Crystal; Space group; Theory; Resistivity times mean free path along worst axis [×10⁻¹⁶ Ω m²]
EuYPd2; Amm2, orthorhombic; r2SCAN meta-GGA; 21.9
YbMgAu; Pnma; r2SCAN meta-GGA; 23.2